Computed values

[rev-vdW-DF2] Rh in place of one Mo atom 5.0 Å below the Si-terminated tetragonal MoSi2(112) surface (remark: this method missed its lab check on pure metals): substitution energy (Rh taken from solid Rh, Mo returned to solid Mo) = 0.46 eV
[r²SCAN+rVV10 on rescaled rev-vdW-DF2 geometries] single Ti_Si defect 6.1 Å beneath the Si-terminated CoSi₂(111) surface (remark: the same calculation in rev-vdW-DF2 missed its lab check on pure metals; the thin clean slab is slightly more stable with its upper planes slid): substitution energy (Ti taken from solid Ti, Si returned to solid Si) = -0.04 eV
[BEEF-vdW on rescaled rev-vdW-DF2 geometries] one chlorine atom incorporated substitutionally on the silicon sublattice of TiSi₂ (C54 phase) 0.5 Å below the Si/Ti-terminated (131) surface, c > b > a cell setting, Cl does not stay on the site when relaxed (remark: the same calculation in rev-vdW-DF2 missed its lab check on pure metals; metastable, as the impurity lies lower away from the site): substitution energy (Cl taken from gaseous HCl minus ½ H2, Si returned to solid Si) = 0.38 eV, segregation energy (from the like site 4.6 Å deep, negative if this site is favored) = -1.62 eV
[RPBE on rescaled rev-vdW-DF2 geometries] As substituting for one Si atom at a depth of 0.3 Å in Ni/Si-terminated NiSi(111), crystal axes b, a, c in order of increasing length (remark: the same calculation in rev-vdW-DF2 missed its lab check on pure metals): substitution energy (As taken from gaseous AsH3 minus 3/2 H2, Si returned to solid Si) = -0.65 eV, segregation energy (from the like site 4.9 Å deep, negative if this site is favored) = -0.98 eV
[rev-vdW-DF2] substitutional In at a site 4.6 Å below the W(100) surface (remark: this method missed its lab check on pure metals): substitution energy (In taken from gaseous InH3 minus 3/2 H2, W returned to solid W) = 0.16 eV
[RPBE on rescaled rev-vdW-DF2 geometries] Sb-substituted Ti(0001) (one host atom replaced in the top layer) (remark: the same calculation in rev-vdW-DF2 missed its lab check on pure metals; magnetic, but relaxed without spin): substitution energy (Sb taken from gaseous SbH3 minus 3/2 H2, Ti returned to solid Ti) = -3.79 eV
[RPBE on rescaled rev-vdW-DF2 geometries] substitutional S at a site 3.8 Å below the Ir(100) surface (remark: the same calculation in rev-vdW-DF2 missed its lab check on pure metals; the real surface reconstructs, unlike this one): substitution energy (S taken from gaseous H2S minus H2, Ir returned to solid Ir) = 2.96 eV
[rev-vdW-DF2] single In_Si defect 0.4 Å beneath the Si-terminated TaSi₂(10-12) surface (remark: this method missed its lab check on pure metals): substitution energy (In taken from gaseous InH3 minus 3/2 H2, Si returned to solid Si) = -1.92 eV, segregation energy (from the like site 4.2 Å deep, negative if this site is favored) = -1.77 eV
[rev-vdW-DF2] substitutional O at a site 3.7 Å below the Rh(100) surface, O displaced from the lattice site after relaxation (remark: this method missed its lab check on pure metals): substitution energy (O taken from gaseous H2O minus H2, Rh returned to solid Rh) = 3.72 eV
[r²SCAN+rVV10 on rescaled rev-vdW-DF2 geometries] Hf-substituted Mo(110) (one host atom replaced in the top layer) (remark: the same calculation in rev-vdW-DF2 missed its lab check on pure metals): substitution energy (Hf taken from solid Hf, Mo returned to solid Mo) = -1.14 eV, segregation energy (from the like site 4.4 Å deep, negative if this site is favored) = -0.62 eV
[r²SCAN+rVV10 on rescaled rev-vdW-DF2 geometries] substitutional Ta at a site 2.1 Å below the Ru(0001) surface (remark: the same calculation in rev-vdW-DF2 missed its lab check on pure metals): substitution energy (Ta taken from solid Ta, Ru returned to solid Ru) = -1.22 eV, segregation energy (from the like site 4.2 Å deep, negative if this site is favored) = -0.54 eV
[RPBE on rescaled rev-vdW-DF2 geometries] substitutional Ru at a site 4.1 Å below the Cu(111) surface (remark: the same calculation in rev-vdW-DF2 missed its lab check on pure metals): substitution energy (Ru taken from solid Ru, Cu returned to solid Cu) = 0.92 eV